Simulation summary

Crystal & Space group & Functional & Density of states within about 0.2 eV of the Fermi level [states/eV per atom] & Drude plasma energy (mean over directions) [eV] & Resistivity times mean free path, ρλ (mean over directions) [10⁻¹⁶ Ω m²] \\
\hline
La$_{2}$Ir$_{2}$Cu & Immm, No. 71 & DFT-r2SCAN & 0.578 & 4.052 & 15.72 \\